Calculated properties

## gaseous SiF3(OMe), name: trifluoro(methoxy)silane
ωB97M-V without VV10//ωB97X-D3(BJ) results
remark: not checked against measurements
α_iso (static, electronic): 5.75 Å3

## gaseous GeCl3(acac), name: (acetylacetonato)trichlorogermane
ωB97M-V without VV10//ωB97X-D3(BJ) results
remark: not checked against measurements
α_iso (static, electronic): 20.9 Å3

## gaseous NbCl4(NCO), name: tetrachloro(isocyanato)niobium
ωB97M-V without VV10//ωB97X-D3(BJ) results
remark: not checked against measurements
α_iso (static, electronic): 19.7 Å3

## gaseous TaCl2(NMe2), name: dichloro(dimethylamido)tantalum
ωB97M-V without VV10//ωB97X-D3(BJ) results
remark: not checked against measurements; a ground state's spin is unsure; spin-contaminated
α_iso (static, electronic): 16.8 Å3

## gaseous Pt(CO)2, name: dicarbonylplatinum
ωB97M-V without VV10//ωB97X-D3(BJ) results
remark: not checked against measurements
α_iso (static, electronic): 10.4 Å3

## gaseous IrCp(PH3), name: (cyclopentadienyl)(phosphine)iridium
ωB97M-V without VV10//ωB97X-D3(BJ) results
remark: not checked against measurements
α_iso (static, electronic): 18.3 Å3

## gaseous PbF4, name: lead tetrafluoride
ωB97M-V without VV10//ωB97X-D3(BJ) results
remark: not checked against measurements
α_iso (static, electronic): 6.01 Å3

## gaseous SbMe, name: methylantimony
ωB97M-V without VV10//ωB97X-D3(BJ) results
remark: not checked against measurements
α_iso (static, electronic): 8.83 Å3

## gaseous SO2Br2, name: dibromodioxosulfur
ωB97M-V without VV10//ωB97X-D3(BJ) results
remark: not checked against measurements
α_iso (static, electronic): 10.9 Å3

## gaseous AlMe(OH), name: hydroxo(methyl)aluminium
ωB97M-V without VV10//ωB97X-D3(BJ) results
remark: not checked against measurements
α_iso (static, electronic): 8.73 Å3

## gaseous HfEtCl2, name: dichloro(ethyl)hafnium
ωB97M-V without VV10//ωB97X-D3(BJ) results
remark: not checked against measurements
α_iso (static, electronic): 14.8 Å3

## gaseous Ge(CF3), name: (trifluoromethyl)germanium
ωB97M-V without VV10//ωB97X-D3(BJ) results
remark: not checked against measurements
α_iso (static, electronic): 7.52 Å3

## gaseous Sb4, name: tetraantimony
ωB97M-V without VV10//ωB97X-D3(BJ) results
remark: not checked against measurements
α_iso (static, electronic): 25.1 Å3

## gaseous B(NCO)3, name: tris(isocyanato)borane
ωB97M-V without VV10//ωB97X-D3(BJ) results
remark: not checked against measurements
α_iso (static, electronic): 11.7 Å3

## gaseous IrO2H2, name: dihydridodioxoiridium
ωB97M-V without VV10//ωB97X-D3(BJ) results
remark: not checked against measurements
α_iso (static, electronic): 6.70 Å3

## gaseous LaCl2(SH), name: dichloro(sulfanyl)lanthanum
ωB97M-V without VV10//ωB97X-D3(BJ) results
remark: not checked against measurements
α_iso (static, electronic): 14.5 Å3

## gaseous GeH2Me, name: dihydrido(methyl)germanium
ωB97M-V without VV10//ωB97X-D3(BJ) results
remark: not checked against measurements
α_iso (static, electronic): 7.45 Å3

## gaseous ScBr2(NH2), name: amidodibromoscandium
ωB97M-V without VV10//ωB97X-D3(BJ) results
remark: not checked against measurements
α_iso (static, electronic): 13.1 Å3

## gaseous Sn(tBu), name: (tert-butyl)tin
ωB97M-V without VV10//ωB97X-D3(BJ) results
remark: not checked against measurements
α_iso (static, electronic): 15.6 Å3

## gaseous GeMe3(OH), name: hydroxytrimethylgermane
ωB97M-V without VV10//ωB97X-D3(BJ) results
remark: not checked against measurements
α_iso (static, electronic): 10.9 Å3

## gaseous ScCl3(SMe2), name: trichloro(dimethyl sulfide)scandium
ωB97M-V without VV10//ωB97X-D3(BJ) results
remark: not checked against measurements
α_iso (static, electronic): 18.0 Å3

## gaseous SnHMe2, name: hydridodimethyltin
ωB97M-V without VV10//ωB97X-D3(BJ) results
remark: not checked against measurements
α_iso (static, electronic): 10.9 Å3

## gaseous LiCp, name: (cyclopentadienyl)lithium
ωB97M-V without VV10//ωB97X-D3(BJ) results
remark: not checked against measurements
α_iso (static, electronic): 9.85 Å3

## gaseous Mo(NtBu)(NH2), name: amido(tert-butylimido)molybdenum
ωB97M-V without VV10//ωB97X-D3(BJ) results
remark: not checked against measurements
α_iso (static, electronic): 18.3 Å3

## gaseous MoH2Cl, name: chlorodihydridomolybdenum
ωB97M-V without VV10//ωB97X-D3(BJ) results
remark: not checked against measurements
α_iso (static, electronic): 9.13 Å3

## gaseous W(CO)(N2), name: carbonyl(dinitrogen)tungsten
ωB97M-V without VV10//ωB97X-D3(BJ) results
remark: not checked against measurements; a ground state's spin is unsure
α_iso (static, electronic): 16.4 Å3

## gaseous Rh(hfac)(C2H4), name: (ethylene)(hexafluoroacetylacetonato)rhodium
ωB97M-V without VV10//ωB97X-D3(BJ) results
remark: not checked against measurements
α_iso (static, electronic): 20.0 Å3

## gaseous PH2Et, name: ethylphosphine
ωB97M-V without VV10//ωB97X-D3(BJ) results
remark: not checked against measurements
α_iso (static, electronic): 8.15 Å3

## gaseous MoCp2Me, name: bis(cyclopentadienyl)(methyl)molybdenum
ωB97M-V without VV10//ωB97X-D3(BJ) results
remark: not checked against measurements
α_iso (static, electronic): 22.5 Å3

## gaseous CoBr(CO), name: bromo(carbonyl)cobalt
ωB97M-V without VV10//ωB97X-D3(BJ) results
remark: not checked against measurements
α_iso (static, electronic): 10.1 Å3

## gaseous TiF3, name: titanium trifluoride
ωB97M-V without VV10//ωB97X-D3(BJ) results
remark: not checked against measurements
α_iso (static, electronic): 4.68 Å3

## gaseous Hf(iPr)(OMe)3, name: isopropyltrimethoxohafnium
ωB97M-V without VV10//ωB97X-D3(BJ) results
remark: not checked against measurements
α_iso (static, electronic): 19.9 Å3